DFT results

compound & space group & case & method & remark & result \\
\hline
Mg₄PdAg & P4/mmm & - & r²SCAN & - & N(E) within ~0.2 eV of E_F 0.329 states/eV per atom; Drude ħω_p (rms average over x, y and z) 7.367 eV; ab-plane unscreened plasma frequency 7.436 eV; ω_p ∥ c 7.227 eV; orientation-averaged ρλ product 10.38 10⁻¹⁶ Ω m²; product of resistivity and electron mean free path in the ab plane 9.949 10⁻¹⁶ Ω m² \\
Hf2RhAu & P4/mmm & on the lattice of Hf2RhZn & r2SCAN+SOC & - & N(E) within ~0.2 eV of E_F 0.830 states/eV per atom; average band velocity magnitude at E_F 5.079 10⁵ m/s \\
BaIrGe & P4/nmm & +1.5% biaxial strain in the (001) plane & r²SCAN & doubtful: it relaxed to a cell whose proportions differ from the given one's by over 8% & N(E) within ~0.2 eV of E_F 0.657 states/eV per atom; energy relative to the unstrained structure 5.452 meV per atom; ⟨σ_∥⟩ (tension positive) 1.925 GPa \\
Hf₃TaCN₃ & Immm & - & LDA (VWN) & - & N(E) within ~0.2 eV of E_F 0.286 states/eV per atom \\
Mg3Cu2Zn & Cmmm & - & GGA-PBEsol & - & N(E) within ~0.2 eV of E_F 0.288 states/eV per atom; Hill-averaged shear modulus G_H 33.42 GPa; Young's modulus E in the Hill approximation 86.47 GPa; Drude ħω_p (rms average over x, y and z) 7.984 eV; orientation-averaged ρλ product 9.263 10⁻¹⁶ Ω m²; Poisson's ratio from the Hill-averaged bulk and shear moduli 0.294 \\
HfTi₃P₂ & I4mm & - & r²SCAN & - & N(E) within ~0.2 eV of E_F 0.502 states/eV per atom \\
HfMo2Si2C5 & R3m & - & r²SCAN & doubtful: the average over energy may be far from the value at the Fermi level itself, and can even change the other way & N(E) within ~0.2 eV of E_F 0.357 states/eV per atom \\
LiNi₂P₂ & I4/mmm & +3% biaxial strain in the (001) plane & GGA-PBEsol & - & N(E) within ~0.2 eV of E_F 0.493 states/eV per atom; energy relative to the unstrained structure 13.49 meV per atom; ⟨σ_∥⟩ (tension positive) 5.543 GPa \\
ZrAuCd2 & P4/mmm & on the lattice of ZrAuIn2 & GGA-PBEsol & - & N(E) within ~0.2 eV of E_F 0.957 states/eV per atom; average band velocity magnitude at E_F 4.015 10⁵ m/s \\
Au₂Zn & I4/mmm & - & optB86b-vdW & - & N(E) within ~0.2 eV of E_F 0.255 states/eV per atom; average band velocity magnitude at E_F 11.83 10⁵ m/s \\
B₃N₂As & P3m1 & on the lattice of B3N2P & BEEF-vdW & - & N(E) within ~0.2 eV of E_F 0.086 states/eV per atom \\
Mn₂Fe & C2/c & - & PBEsol+SOC & - & N(E) within ~0.2 eV of E_F 1.097 states/eV per atom \\
BaZrP2 & R-3m & - & GAM & - & N(E) within ~0.2 eV of E_F 0.143 states/eV per atom \\
L12 AuPd₃ & - & - & GGA-PBEsol & - & N(E) within ~0.2 eV of E_F 1.355 states/eV per atom; average band velocity magnitude at E_F 2.840 10⁵ m/s \\
HfPdGa₂ & P4/mmm & - & rev-vdW-DF2 & - & N(E) within ~0.2 eV of E_F 0.429 states/eV per atom; average band velocity magnitude at E_F 6.610 10⁵ m/s \\
ZrNb₂Si₂ & P4/mbm & - & r2SCAN+SOC & - & N(E) within ~0.2 eV of E_F 0.231 states/eV per atom \\
ZrCoZnIn & F-43m & - & WC & - & N(E) within ~0.2 eV of E_F 0.406 states/eV per atom; average band velocity magnitude at E_F 1.881 10⁵ m/s \\
TiPdB & P-3m1 & - & GGA-PBEsol & - & N(E) within ~0.2 eV of E_F 0.378 states/eV per atom; Hill-averaged shear modulus G_H 104.6 GPa; Young's modulus E in the Hill approximation 265.6 GPa; elastic tensor component C11 379.9 GPa; elastic tensor component C12 98.28 GPa; elastic tensor component C13 100.8 GPa \\
PtNO2F6 & Cmmm & at 6 GPa & rVV10 & - & N(E) within ~0.2 eV of E_F 0.619 states/eV per atom; degree of spin polarisation around E_F -68.81 %; maximum atom-resolved spin moment 0.389 μB \\
YZn2Ga2 & I4/mmm & - & LDA (VWN) & - & N(E) within ~0.2 eV of E_F 0.263 states/eV per atom \\
BaTlS₆I & P6̄m2 & - & OFR2 & doubtful & N(E) within ~0.2 eV of E_F 0.293 states/eV per atom \\
AuCu₂Ag & Pmmm & - & r²SCAN & doubtful: the average over energy may be far from the value at the Fermi level itself, and can even change the other way & N(E) within ~0.2 eV of E_F 0.269 states/eV per atom \\
HfNi₅ & Cmmm & - & rev-vdW-DF2 & doubtful: the average over energy may be far from the value at the Fermi level itself, and can even change the other way & N(E) within ~0.2 eV of E_F 0.996 states/eV per atom \\
La₄P₃Se & I4/mmm & on the lattice of Y4P3Se & optB86b-vdW & - & N(E) within ~0.2 eV of E_F 0.246 states/eV per atom \\